Calculated properties

compound; symmetry; system; functional; mean atomic volume [A^3/atom]
Ba2CaSiO5; P-42m; -; TM; 16.6
TlCdRhCl6; P312; (10-10) in-plane biaxial strain of -1%; PBEsol; 27.2
Mg6In2N; Fm-3m; -; SG4; 19.0
Na2AcLuS4; P2/m; -; r2SCAN+SOC; 24.6
Y3GaN; Pm-3m; uniaxial strain ∥ [001]: +1.6%; r²SCAN; 21.5
GeTe2; Pbcn; -; N12; 29.2
BaZn; Pm-3m; -; mBEEF; 35.6
SrCu2Sn2; C2/m; -; SG4; 21.8
AuLaO2; R-3m; -; MS2; 19.1
MgSe2; I4/mcm; -; PBEsol; 20.5
Cd2Y6Ga3Si; I4mm; -; SevenNet-l3i5 (machine-learned potential); 23.8
ordered Al0.25In0.75P0.75Sb0.25; Pm; -; HSE06; 26.3
MgLi2SiSe4; I-42m; -; HISS+SOC; 23.2
Sb2ScAlO6; R3m; -; PBEsol; 12.8
Ru2Pt; P6_3/mmc; -; OFR2; 14.0
BaCa3ZnAg; Imm2; -; HISS; 35.1